Calculated properties

| Formula | Space group | Case | Method | Remark | Result | experiment |
|---|---|---|---|---|---|---|
| RbHgF$_3$ | Pnma | - | DFT-HSE06 | - | formation energy per atom -2.03 eV per atom | - |
| 15R-SiC | - | - | DFT-r2SCAN | - | magnetic moment per atom 0.00 μ_B/atom | - |
| Be2GaPN4 | I-4 | (112) surface | DFT-r2SCAN | may be polar | surface energy σ 2.69 J/m2 | - |
| Mg$_5$Tc$_2$N$_8$ | P1 | - | DFT-r2SCAN | - | cell volume per atom 13.6 Å³ per atom | - |
| Sr$_4$Ni$_3$O$_{10}$ | I4/mmm | - | DFT-HSE06 | - | calculated electronic band gap 0.00 eV | - |
| AgNbO$_3$ | R3c | - | DFT-PBEsol | - | incompressibility 154 GPa | - |
| HfZrC$_2$(001) surface | I4$_1$/amd | - | DFT-r2SCAN | - | work function φ 4.06 eV | - |
| Ca$_2$Ir$_2$In | C2/c | - | DFT-r2SCAN | - | shear modulus 32 GPa; Young's modulus (Y) 84 GPa | - |
| double perovskite La$_2$MgGeO$_6$ | - | - | r2SCAN+U | - | formation energy per atom -3.21 eV per atom | - |
| CuMg$_2$AlSe$_4$ | Pmn2$_1$ | - | r2SCAN+rVV10 | - | cell volume per atom 23.7 Å³ per atom | - |
| CsBa$_2$ReO$_6$ | P2$_1$/c | - | DFT-r2SCAN | - | cell volume per atom 18.2 Å³ per atom | - |
| ScCoRhGa | F$\bar{4}$3m | - | DFT-r2SCAN | - | mass per unit volume 8.12 g/cc; ΔE vs. competing phases 47 meV per atom; E$_{coh}$ per atom 4.93 eV per atom; electronic DOS g(E$_F$) 0.25 per eV per atom | - |
| BaCa$_7$N$_4$ | P2$_1$/m | - | r2SCAN+rVV10 | - | magnetic moment per atom 0.00 μ_B/atom | - |
| Zn$_4$AsS$_2$Br | I$\bar{4}$ | - | DFT-HSE06 | - | calculated electronic band gap 2.64 eV | - |
| HfCl$_4$ | P2/c | - | r2SCAN+rVV10 | - | formation energy per atom -2.17 eV per atom | formation enthalpy = -233.9 kcal/mol |
| Ni$_8$Cu | Immm | - | DFT-r2SCAN | - | cell volume per atom 10.6 Å³ per atom | - |